Simulation summary

[PBE] EuRe2B6 [Immm]: volume = 10.3 Å³/atom
[PBE] ZnHf(BO3)2 [R-3]: volume = 10.2 Å³/atom
[PBE] NaLi2VO4 [Pmn21]: volume = 12.1 Å³/atom
[HSE06] Hf4Ta2O13 [C2]: volume = 10.6 Å³/atom